{"formula": "Al2Ba3Si4", "sg": "C2/m, #12", "xc": "r2SCAN", "formation energy [eV/atom]": -0.45}
{"formula": "Ag8In3Sr3", "sg": "C2/m, #12", "xc": "r2SCAN", "resistivity times mean free path along worst axis [×10⁻¹⁶ Ω m²]": 25.4}
{"formula": "Mg4Pd3Sn8", "sg": "P-4m2", "xc": "r2SCAN", "states at Fermi level with spin-orbit coupling [per eV per atom]": 0.43}
{"formula": "RhSrZn2", "sg": "R-3m, #166", "xc": "r2SCAN", "colour CIELAB (L*)": 82, "colour CIELAB (a*)": -2, "colour CIELAB (b*)": 4, "colour CIELAB (C*)": 5}
{"formula": "RuCuZnAl", "sg": "Pmmm", "xc": "r2SCAN", "mean Bader basin volume (Ru) [Å³]": 20.5, "mean Bader basin volume (Cu) [Å³]": 13.7, "mean Bader basin volume (Zn) [Å³]": 11.4, "mean Bader basin volume (Al) [Å³]": 6.2}
{"formula": "Rb2MgMnH6", "sg": "P-3m1", "xc": "r²SCAN shifted to the HSE06 gap", "refractive index at long wavelengths": 1.71, "electronic permittivity": 2.93, "refractive index at 589 nm": 1.76, "birefringence at long wavelengths": 0.094, "birefringence at 589 nm": 0.121, "onset of direct absorption at 1 per μm [eV]": 3.32}
{"formula": "orthorhombic scandium(III) molybdate", "xc": "r²SCAN shifted to the HSE06 gap", "refractive index at 589 nm (along a)": 1.90, "refractive index at 589 nm (along b)": 1.91, "refractive index at 589 nm (along c)": 1.90}
{"formula": "MgPt2Sb2Zr", "sg": "I-42d, #122", "xc": "HSE06", "calculated least direct gap [eV]": 0.57, "calculated band gap with spin-orbit coupling [eV]": 0.44, "calculated least direct gap with spin-orbit coupling [eV]": 0.44}
{"formula": "Cs3Cu2HgCl9", "sg": "P-3m1", "xc": "r²SCAN+U+rVV10", "resistivity times mean free path along worst axis [×10⁻¹⁶ Ω m²]": 52.0, "spin polarisation of current [%]": 0.0}
{"formula": "Pd4Pt3Rh", "sg": "Pmm2, #25", "xc": "r2SCAN", "elastic constant (C44) [GPa]": 95.1, "elastic constant (C55) [GPa]": 40.8, "elastic constant (C66) [GPa]": 101}
{"formula": "Ca2RhIrGe4", "sg": "Amm2", "xc": "r2SCAN", "interband ε2 (0.5 eV)": 35, "interband ε2 (0.75 eV)": 30, "interband ε2 (1 eV)": 29, "interband ε2 (1.25 eV)": 21, "interband ε2 (1.5 eV)": 14, "interband ε2 (2 eV)": 12}
{"formula": "Nb2PdSn", "sg": "Immm", "xc": "r2SCAN", "states at the Fermi level [per eV per atom]": 0.72}
{"formula": "Al3CaLaO7", "sg": "Cmm2, #35", "xc": "r²SCAN shifted to the HSE06 gap", "onset of direct absorption at 1 per μm [eV]": 6.28, "calculated onset above band gap [eV]": 0.23, "onset of direct absorption at 10 per μm [eV]": 6.85, "direct absorption at 589 nm [per μm]": 0.00, "efficiency of an ideal solar cell 0.5 μm thick by direct absorption [%]": 0.0}
{"formula": "CsLaMgTe3", "sg": "Cmcm, #63", "xc": "r²SCAN+rVV10 shifted to the HSE06 gap", "refractive index at 589 nm (along a)": 2.68, "refractive index at 589 nm (along b)": 2.48, "refractive index at 589 nm (along c)": 2.63}
{"formula": "Ba2S3SeZr", "sg": "Immm, #71", "xc": "r²SCAN+rVV10", "distance to the next valence band [eV]": 0.03}
{"formula": "GeSr2Zn", "sg": "P21/m, #11", "xc": "r2SCAN", "energy above hull [meV/atom]": 39, "cohesive energy [eV/atom]": 2.75, "density [g/cm³]": 4.36}